DFT results

Sc3CoC4 in Immm by r2SCAN meta-GGA → width of the hyperbolic range of photon energy 0.37 eV, chroma C* 4, lightness L* 73, redness a* 0.00, yellowness b* 4, least plasma energy over polarisations 1.34 eV
Ge2SeBr2 in R-3m by r2SCAN+rVV10 → energy of formation -0.4 eV per atom
LaOsPO in P4/nmm by PBEsol, Reuss's bound at 300 K → Reuss bulk modulus at 300 K by PBEsol 111 GPa
La3Si3H2 in Cmcm by r2SCAN+rVV10 (remark: the magnetic order is undecided) → net moment 0.1 μB per atom
Pb2GaF7 in Fm-3m by r2SCAN, of the electrons alone, at long wavelengths → refractive index 2.280, birefringence 0.000
MgPd2Sn2 in P-3m1 by r2SCAN meta-GGA → resistivity at 300 K of a square wire 8 nm wide in r2SCAN 20.6 μΩ cm
NO2Cl in P2_1 by HSE06 hybrid DFT → calculated least direct gap 4.76 eV
alpha-TiNBr by r2SCAN meta-GGA → density-of-states mass of the electrons 1.27 mₑ, electron mass in the lightest direction in r2SCAN 0.23 mₑ, electrons' distance to the next band at their edge 1.39 eV, density-of-states mass of the holes 1.15 mₑ, hole mass in the lightest direction 0.21 mₑ, holes' distance to the next band at their edge 0.20 eV
Bi3SBr3 in P2_1/m by r2SCAN+rVV10 → energy of formation -0.5 eV per atom
CaMg3Te4 in R-3m by r2SCAN+rVV10 → hole mass in the heaviest direction 1.34 mₑ, holes' distance to the next band at their edge 0.13 eV, electrons' least distance to the next band, among the states near their edge 0.84 eV, holes' least distance to the next band, among the states near their edge 0.04 eV
K4MgSb2 in R-3m by HSE06 hybrid DFT → calculated least direct gap 1.26 eV
RbMg2GaF6 in R3m by r2SCAN, of the electrons alone, at long wavelengths → refractive index 1.614, birefringence 0.008